Calculated properties

When the initial uptake of trichloro(cyclopentadienyl)hafnium with no inhibitor on Si(100)-(2×1) surface with two H per dimer (one on each atom) versus an amorphous SiO₂ surface with 4.1 OH sites per nm² (precursor at 10 Pa) is calculated with transition-state theory on optB88-vdW//r2SCAN+rVV10 (no better than guessing on published processes) (remark: r2SCAN+rVV10 missed its lab check on sticking probabilities; first steps on ideal surfaces, not a film's selectivity; one patch of a glass that a learned potential made; the limits are for a further step that takes 1 s or no time; the slab has a lower form; this approach missed its lab check on selectivity; uptake on H-terminated Si may be too low; uptake on SiO2 may be too low), the log10(uptake rate on H-terminated Si / uptake rate on SiO₂) at 150 °C (lower bound) is -22.6, the log10(uptake rate on H-terminated Si / uptake rate on SiO₂) at 250 °C (lower bound) is -18.5, the log10(uptake rate on H-terminated Si / uptake rate on SiO₂) at 350 °C (lower bound) is -15.4, the upper bound on log10 of the ratio of the uptake rate on H-terminated Si to that on SiO₂ at 150 °C is -13.0, the upper bound on log10 of the ratio of the uptake rate on H-terminated Si to that on SiO₂ at 250 °C is -10.8 and the upper bound on log10 of the ratio of the uptake rate on H-terminated Si to that on SiO₂ at 350 °C is -8.9.